[optB88-vdW//r2SCAN+rVV10] bare Ru(10-10) surface, reaction MoCl5 → MoCl4* + Cl* at a full inhibitor layer of aniline (bound by aniline → C6H6N* + ½ H2; 3.3 per nm²), less one molecule per cell,, 0.92 nm² surface unit cell (remark: not checked against measurements; its electronic state is in doubt; r2SCAN+rVV10's magnetism here may be an artefact; the inhibitors move aside, over an unknown barrier): reaction energy to the adsorbed products, relative to the separated reactants = -3.11 eV
[optB88-vdW//r2SCAN+rVV10] clean TiN(100), reaction Mo(CO)6 → Mo(CO)5* + CO* at a full inhibitor layer of thiophene (bound by thiophene → C4H3S* + ½ H2; 3.9 per nm²), 1.78 nm² surface unit cell (remark: not checked against measurements; from a constrained structure, not a true saddle; its electronic state is in doubt; the inhibitors move aside, over an unknown barrier): activation energy Ea referenced to the adsorbed state = 2.73 eV
[transition-state theory on optB88-vdW//r2SCAN+rVV10] HfO2 (amorphous, 6.7 surface F per nm²), reaction F* + Hf(NMe2)4 → NMe2* + HfF(NMe2)3 (Hf(NMe2)4 = tetrakis(dimethylamido)hafnium), 1.19 nm² supercell, gas pressure 10 Pa (remark: not checked against measurements; one patch of a glass that a learned potential made; the slab has a lower form): Arrhenius activation energy of the gaseous product's desorption step, 250 °C = 1.96 eV, common logarithm of k_des in s⁻¹ for the volatile product at 250 °C = 2.4
[transition-state theory on r2SCAN+rVV10] a-SiO2 with an OH site density of 4.1 sites/nm², dicarbonyl(cyclopentadienyl)cobalt adsorbed on a full inhibitor layer of (dimethylamino)trimethylsilane (bound by SiMe3(NMe2) + H* → SiC3H9* + C2H7N; 2.8 per nm²), less one molecule per cell,, 1.45 nm² supercell, gas pressure 10 Pa (remark: not checked against measurements; one patch of a glass that a learned potential made; the slab has a lower form; with estimated vibrations): base-10 logarithm of the equilibrium fractional coverage of the intact adsorbate at 250 °C, without reactions = -7.9